[SevenNet-l3i5 (machine-learned potential)] RuHfGe [Pnma, No. 62]: mean atomic volume = 16.7 Å³ per atom